First-principles data

Formula & Case & Theory & Remark & Core-level Hf 4f7/2 binding energy (from the vacuum level of the adsorbate-free surface, calibrated to one measured line) [eV] \\
\hline
clean m-HfO$_2$($\bar{1}$11) & surface Hf atom (bonded to 6 O, and to F of the adsorbate; 1.6 Å below the adsorbate-free surface's top heavy atom; one of 3 alike) beside the adsorbed product of the step WF5* → WF4* + F* (earlier: WF6 dissociates at its bond to F), adsorbed at a surface density of 0.76 × 10¹⁴ per cm² & PBEsol ΔSCF on r²SCAN+rVV10 geometries & its lab check passed, but had no case like this; its calibration, in a metal, may not carry over; the product may have lower forms; less sure for a transition metal in a compound & 21.46 \\